Q: What does the study of a defect (r2SCAN+rVV10, against HSE06's band edges) give for an O monovacancy in BaZnOS (space group Cmcm, no. 63)?
A: The defect's formation energy in mid-gap, under the growth that favours it is 1.42 eV.

Task: estimate the the study of a defect (r2SCAN, against HSE06's band edges) result for an O monovacancy in double perovskite Sr2AlNbO6.
Answer: defect's formation energy in mid-gap, under the growth that favours it -0.94 eV